Calculated properties

Within vdW-DF-cx, cubic gold tin antimonide (AuSnSb) (#216) is found to have a bulk modulus of 70 GPa. orthorhombic RuF2Cl2 (#65) was studied in rVV10 (remark: not the ground state), where its bulk modulus equals 25 GPa. orthorhombic titanium platinum silicide (TiPtSi2) (#47) was studied in PET-MAD-S 1.6 (machine-learned potential) (remark: doubtful: it relaxed to a cell whose proportions differ from the given one's by over 8%), where its bulk modulus equals 167 GPa. Within PET-OMat-S (machine-learned potential), TiMo2Mn (F-43m) is found to have a bulk modulus of 209 GPa. Within SevenNet-l3i5 (machine-learned potential), tetragonal Ba2HfGeO6 (#123) is found to have a bulk modulus of 152 GPa. cubic indium nickel antimonide (InNiSb) (#216) was studied in PBEsol, where its bulk modulus equals 97 GPa. Within MACE-MPA-0 (machine-learned potential), tetragonal Zr3Ru2Cu intermetallic (#123) is found to have a bulk modulus of 147 GPa. Within LDA, fcc copper is found to have a bulk modulus of 187 GPa. Experimentally, Cu (Fm-3m) has a bulk modulus of 140 GPa (293 K, soft). cubic La2AsBi (#227) was studied in PET-OMAD-S (machine-learned potential), where its bulk modulus equals 50 GPa. Within HSE06, Ca4SbS2Cl (I4/mmm) is found to have a bulk modulus of 45 GPa. Within PET-OMat-S+D3(BJ) (machine-learned potential), Cd6TeS5 (P31m) is found to have a bulk modulus of 54 GPa. Within MACE-MPA-0 (machine-learned potential), Zr3PdNiCuAl3 (P-6) is found to have a bulk modulus of 122 GPa. tetragonal lanthanum palladium phosphide (La2Pd4P3) (#119) was studied in HSE06, where its bulk modulus equals 129 GPa. Within MACE-MPA-0 (machine-learned potential), tetragonal SnSbO4 (#119) is found to have a bulk modulus of 126 GPa. tetragonal NbMoGa6 intermetallic (#123) was studied in MACE-MPA-0 (machine-learned potential), where its bulk modulus equals 139 GPa. Within PBEsol, cubic Nb6NiCu intermetallic (#200) is found to have a bulk modulus of 190 GPa.